[r²SCAN] tetragonal NbWV2Ge2 [P4mm, No. 99]: formation enthalpy = -0.24 eV/atom
[r²SCAN] CsCdP [P4/nmm]: formation enthalpy = -0.47 eV/atom
[r²SCAN] Ga2C [P63/mmc]: formation enthalpy = 0.41 eV/atom
[PET-OMat-S (machine-learned potential)] tetragonal Lu3Zn2Ga [P4/mmm, No. 123]: formation enthalpy = -0.42 eV/atom